{"compound": "trigonal Sr3SeTe2", "space_group": "P-3m1, no. 164", "method": "DFT-PBEsol", "lowest optical-branch frequency at the BZ center (negative for an imaginary mode) [cm-1]": 66.70, "average electronic part of the relative permittivity": 6.002, "lattice thermal conductivity (κxx + κyy + κzz)/3 at 300 K [W/(m K)]": 5.517, "basal-plane (⊥ c) lattice thermal conductivity at T = 300 K [W/(m K)]": 5.234, "lattice thermal conductivity parallel to c (300 K) [W/(m K)]": 6.084, "mean phonon thermal conductivity κph at 300 K, excluding phonon-isotope scattering [W/(m K)]": 5.660}
{"compound": "rhombohedral SbSeBr", "space_group": "R3m, no. 160", "method": "PBEsol+D3(BJ)", "calculated minimum direct band gap [eV]": 0.834}
{"compound": "tetragonal Ir", "space_group": "I4/mmm, no. 139", "method": "DFT (LDA)", "mean density of states in a window of roughly ±0.2 eV centred on EF [states/eV per atom]": 1.173, "Fermi-surface average of vF [10⁵ m/s]": 6.614}
{"compound": "tetragonal Zn2GeSiN4", "space_group": "I-4, no. 82", "method": "GW (G0W0 from r²SCAN)", "calculated minimum direct band gap [eV]": 4.211}
{"compound": "inverse perovskite Sr3SnO", "system": "-1.6% [001] uniaxial strain", "method": "AM05", "remark": "without LO-TO splitting", "highest-frequency Γ mode without LO–TO splitting [cm-1]": 270}
{"compound": "rhombohedral Pd3Si2", "space_group": "R-3m, no. 166", "system": "biaxially strained by +1.2% in the (0001) plane", "method": "DFT-PBEsol", "remark": "without LO-TO splitting", "highest-frequency Γ mode without LO–TO splitting [cm-1]": 383}
{"compound": "SrPtAuIn", "space_group": "R3m", "method": "SevenNet-l3i5 (machine-learned potential)", "ΔEf [eV atom⁻¹]": -0.7}
{"compound": "monoclinic LaNbO4", "system": "biaxially strained by -2% in the (010) plane", "expt.": "unstrained LaNbO4 (fergusonite, C2/c): refractive index = 2.187 (single crystal, greatest principal value)", "method": "DFT (r2SCAN)", "lowest optical-branch frequency at the BZ center (negative for an imaginary mode) [cm-1]": 80.37, "average electronic part of the relative permittivity": 4.454, "long-wavelength index of refraction (isotropic average)": 2.110}
{"compound": "rhombohedral Cd3Hg2S4Te", "space_group": "R3m, no. 160", "method": "hybrid DFT (HSE06)", "calculated Eg [eV]": 0.0}
{"compound": "trigonal Hg3Zn5S5Se3", "space_group": "P3m1, no. 156", "method": "DFT (LDA)", "remark": "doubtful: it includes the strain energy of another functional's geometry", "ΔEf [eV atom⁻¹]": -0.5}
{"compound": "rhombohedral RbNaSn2Cl6", "space_group": "R3, no. 146", "method": "PET-MAD-S 1.6 (machine-learned potential)", "stiffness matrix element C44 [GPa]": 4.53, "Poisson's ratio νH in the Hill approximation": 0.314, "longitudinal wave speed cL in a polycrystal [km/s]": 2.022, "transverse sound velocity vt of the polycrystalline aggregate [km/s]": 1.053, "Debye temperature (elastic) [K]": 109.6}
{"compound": "hexagonal Sc3Cu3SiGe2", "space_group": "P-62m, no. 189", "method": "DFT (r2SCAN)", "calculated Eg [eV]": 0.0}
{"compound": "orthorhombic Y2Ag2ZnHgGa4", "space_group": "C222, no. 21", "method": "DFT-PBEsol", "remark": "without LO-TO splitting", "highest-frequency Γ mode without LO–TO splitting [cm-1]": 272}
{"compound": "CaIn2TiO6", "space_group": "R3", "method": "HSE06+BSE", "remark": "doubtful: the reference from which the result counts may be unsound", "binding energy Eb of the lowest-energy direct exciton [eV]": 0.411}
{"compound": "rhombohedral SnB2TiS6", "space_group": "R-3, no. 148", "method": "DFT-PBEsol", "isotropic shear modulus μ (Hill approximation) [GPa]": 25.97, "E_VRH [GPa]": 67.25, "stiffness matrix element C11 [GPa]": 121.2, "stiffness matrix element C12 [GPa]": 44.17, "stiffness matrix element C13 [GPa]": 38.63, "stiffness matrix element C33 [GPa]": 53.08}
{"compound": "CePdP", "space_group": "P63/mmc", "method": "DFT (r2SCAN)", "mean atomic volume [A^3/atom]": 20}